Calculated properties

Crystal, Method, Remark, Distance to the closest Cu atom at the transition state for the easiest surface hop [Å], "Δz from the clean surface's topmost atom, at the saddle point of the hop with the lowest activation energy [Å]", "q_Bader(TS), lowest-barrier hop [e]", Magnitude of the Hirshfeld atomic spin population N↑ − N↓ of the adatom at the easiest hop's saddle point [μ_B]
Ru monomer on Cu(100) with a quarter of the first-layer atoms replaced by Zn, r2SCAN+rVV10, the added element's arrangement is assumed, 2.34, 1.79, 0.01, 2.61